Calculated properties

DFT (r2SCAN) gives hexagonal SrPtAs [P6₃/mmc] a percentage change in lattice constant a for a volume change of 1% of 0.20 and a percentage change in lattice constant c for a volume change of 1% of 0.61.

r²SCAN+U predicts that gamma-lithium iron dioxide (at T = 300 K) has a 50% thermal conductivity accumulation frequency at 100 nm grain size of 109 cm-1 and a 90% thermal conductivity accumulation frequency at 100 nm grain size of 371 cm-1.

DFT (r2SCAN) predicts that Fe3AlSi2 [P4/mmm] has a plasma frequency ωp of 4.9 eV, a root-mean-square Fermi velocity of 0.41 ×10⁶ m/s, a ħω_ln of 32 meV, a λ-weighted rms phonon frequency √⟨ω²⟩ of 35 meV, a product λ⟨ω²⟩ of electron-phonon coupling strength and mean-square phonon energy of 250 meV² and an energy below which phonons contribute 50% of the EPC constant λ of 32 meV.

DFT (r2SCAN) gives monoclinic SrZrGe₂O₇ [C2] a largest component of the Pockels tensor of 3.50 pm/V, a maximum electro-optic figure of merit n³r of 21.9 pm/V and a maximum n³r/ε with ε along the applied field of 1.68 pm/V.

r²SCAN+rVV10 predicts that tetragonal ZnMnGa₄Se₈ [P4̄] (at T = 600 K) has a 50% thermal conductivity accumulation frequency at 100 nm grain size of 44 cm-1 and a 90% thermal conductivity accumulation frequency at 100 nm grain size of 85 cm-1.

r²SCAN + SOC gives rhombohedral AlGeSe [R3̄m] (remark: The undoped crystal's own electrons and holes change the coefficient by 10 μV/K or more up to 10¹⁸ per cm³ at 900 K, and the second set's often at heavier doping and lower temperature too. Those values hang on the gap, and on giving electrons and holes the same relaxation time. r2SCAN usually makes a gap too narrow. HSE06 gives these bands a gap of 1.27 eV) a σaa/τ at zero doping and T = 600 K of 0.00064 ×10¹⁸ per Ω m s, a σaa/τ at zero doping and T = 900 K of 0.028 ×10¹⁸ per Ω m s, an undoped conductivity σ along lattice vector c divided by scattering time τ at 600 K of 0.00014 ×10¹⁸ per Ω m s and an undoped conductivity σ along lattice vector c divided by scattering time τ at 900 K of 0.0066 ×10¹⁸ per Ω m s.

DFT (r2SCAN) gives natrolite (Na₂Al₂Si₃O₁₀·2H₂O) an average phonon frequency of the Na atoms of 186 cm-1, an average phonon frequency of the Al atoms of 492 cm-1, an average phonon frequency of the H atoms of 1686 cm-1, an average phonon frequency of the Si atoms of 602 cm-1 and an average phonon frequency of the O atoms of 488 cm-1.

r²SCAN + SOC predicts that n-type carriers in cubic caesium magnesium fluoride [Pm3̄m] has a S (900 K, doping 1e+18 cm⁻³) of -533 μV K⁻¹, a S (900 K, doping 1e+19 cm⁻³) of -337 μV K⁻¹ and a S (900 K, doping 1e+20 cm⁻³) of -155 μV K⁻¹.

DFT (r2SCAN) gives trigonal LaRhSbO₆ [P312] a mean vibrational frequency of 359 cm-1, a Debye temperature from the mean phonon frequency of 689 K, a maximum phonon gap of 112 cm-1, a phonon zero-point energy EZP of 66.8 meV per atom and a constant-volume specific heat capacity at 298 K of 0.371 kJ/(kg K).

r²SCAN+U predicts that cubic MgMo₂O₄ [Fd3̄m] has a mean atomic volume of 12.1 Å^3/atom.

DFT (r2SCAN) predicts that orthorhombic thallous tetrafluoroborate [Pnma] has a first-neighbor distance r(B–F) of 1.39 angstrom and a first-neighbor distance r(Tl–F) of 2.90 angstrom.

DFT (r2SCAN) predicts that NdTl [Pm-3m] has a phonon free energy Fph(50 K) of 11 meV per atom, a phonon free energy Fph(100 K) of 0.0 meV per atom, a phonon free energy Fph(200 K) of -38 meV per atom, a phonon free energy Fph(298 K) of -88 meV per atom, a phonon free energy Fph(600 K) of -287 meV per atom and a phonon free energy Fph(1000 K) of -610 meV per atom.